La3AuS6 (P-1) by r2SCAN+rVV10 -> stiffness matrix element C11 88.0 GPa, stiffness matrix element C12 53.3 GPa, stiffness matrix element C13 56.2 GPa, stiffness matrix element C22 132 GPa, stiffness matrix element C23 34.4 GPa, stiffness matrix element C33 69.4 GPa
CsGeVCl6 (P312) by r2SCAN+U+rVV10 shifted to the HSE06 gap -> long-wavelength limit of the optical refractive index n∞ 1.87, electronic part of the relative permittivity (εel) 3.48, index of refraction at 589 nm 1.68, optical birefringence (λ → ∞) 0.145, birefringence value (Δn) at λ = 589 nm 0.049, threshold energy for direct absorption of 1 per micrometer 1.97 eV
C10H8CoN6O4S2 (P-1) by r2SCAN+rVV10 -> ∂Eg/∂p -31.1 meV/GPa, theoretical volume deformation potential of the band gap aV 0.59 eV, theoretical aV (lowest direct gap) 0.38 eV, logarithmic volume derivative of the magnetic moment -0.03, bulk modulus B 18.9 GPa
La6Bi3Sb2Se (C2/m) by r2SCAN+rVV10 -> La-5d N(EF) per eV per La atom 0.34, La-4f N(EF) per eV per La atom 0.049, Bi-6s N(EF) per eV per Bi atom 0.001, Bi-6p N(EF) per eV per Bi atom 0.066, Sb-5s N(EF) per eV per Sb atom 0.001, Sb-5p N(EF) per eV per Sb atom 0.060
KF·4H2O (P21/c) by HSE06 hybrid DFT -> theoretical energy gap 7.3 eV
Rb5GeP3 (Pnma) by r2SCAN+rVV10 -> normalized first moment of the occupied P 3p projected density of states about the VBM -1.29 eV
CaYAuZn (F-43m) by r2SCAN meta-GGA -> ε2^inter(3 eV) 10, ε2^inter(5 eV) 5.9
Ho3InS6 (Pnnm) by r2SCAN meta-GGA -> Bader partial charge averaged over Ho sites 1.97 e, Bader partial charge averaged over In sites 1.44 e, Bader partial charge averaged over S sites -1.23 e